First-principles data

crystal, symmetry, theory, result
AgAu4Ga, "Imma, No. 74", DFT-r2SCAN, interband imaginary permittivity ε″ at 3 eV 7.1; interband imaginary permittivity ε″ at 5 eV 4.7
Rh2ZnAl, "Pmma, No. 51", DFT-r2SCAN, E_f -0.86 eV atom⁻¹
Ba2Pd6SiSb, R-3m, DFT-r2SCAN, elastic constant C11 127 GPa; elastic constant C12 74.5 GPa; elastic constant C13 61.3 GPa; elastic constant C33 117 GPa; elastic constant C44 14.6 GPa; elastic constant C14 -17.0 GPa
ZnInGaTe2Se2, "C2, No. 5", r2SCAN+rVV10, VBM-referenced center of mass of the occupied Ga 4s partial DOS -7.14 eV; number of 4p electrons per gallium atom in filled states 1.8; number of 5s electrons per tellurium atom in filled states 1.7; VBM-referenced center of mass of the occupied Te 5s partial DOS -10.78 eV; number of 5p electrons per tellurium atom in filled states 4.4; VBM-referenced center of mass of the occupied Te 5p partial DOS -2.22 eV
BiZr3F15, "P-1, No. 2", r2SCAN+SOC, spin-orbit-induced spin splitting in the valence band 0.00 meV; coefficient α of the SOC-induced valence-band spin splitting 0.00 eV Å; spin-orbit-induced spin splitting in the conduction band 0.00 meV; conduction band spin splitting parameter α_c 0.00 eV Å
SrNi3Cu9, "C2/m, No. 12", DFT-r2SCAN, real part of the dielectric constant at a wavelength of 633 nm -6.9; ε″(633 nm) 18
U2SeS, "R-3m, No. 166", DFT-HSE06, theoretical bandgap 0.00 eV
PdCuAg, C2/m, DFT-r2SCAN, mean atomic volume 14.6 Å³ per atom
CaPdCu2Ga4, R-3m, DFT-r2SCAN, width of the energy range where the principal components of Re ε differ in sign 0.75 eV; absorptive part ε_2 of the interband dielectric function averaged from 800 to 2500 nm 27
WFeB3, "Cmcm, No. 63", DFT-r2SCAN, number of 5d electrons per tungsten atom in filled states 4.9; band center ε_5d − E_F of occupied W states -5.05 eV; number of 3d electrons per iron atom in filled states 6.8; band center ε_3d − E_F of occupied Fe states -2.78 eV; number of 2p electrons per boron atom in filled states 2.6; band center ε_2p − E_F of occupied B states -6.71 eV
Mo2IrPt, "Pmmm, No. 47", DFT-r2SCAN, unscreened free-carrier plasma energy ħω_p 6.14 eV; smallest principal Drude plasma energy ħω_p 5.06 eV; lowest plasmon frequency 13.37 eV; percentage of solar radiation absorbed by an opaque slab 34 %; daylight transmittance of a 10 nm film 10 %; width of the energy range where the principal components of Re ε differ in sign 0.00 eV
AgSn4Se8, "R-3m, No. 166", r2SCAN+rVV10, optical absorption per unit volume of a small spherical particle in water between 400 and 700 nm 6.0 μm²/μm³; optical absorption per unit volume of a small spherical particle in water between 700 and 1350 nm 4.7 μm²/μm³
Ba2MgIn2Bi4, C2/m, r2SCAN+rVV10, "resistivity × MFP, worst axis 207 ×10⁻¹⁶ Ω m²"
VNiGe, "Pnma, No. 62", DFT-r2SCAN, bare plasma frequency ω_pl 0.64 eV; root-mean-square Fermi velocity 1.39 ×10⁵ m/s; ρ·λ 193 ×10⁻¹⁶ Ω m²; minimum plasma energy ħω_p 0.55 eV; maximum plasma frequency 0.70 eV; ρ × λ (best axis) 174 ×10⁻¹⁶ Ω m²
Li5ReO6, "C2/m, No. 12", DFT-r2SCAN, electron band mass 1.90 m_0
La2Y3Sn4, "P2_1/c, No. 14", DFT-r2SCAN, mean atomic volume 30.1 Å³ per atom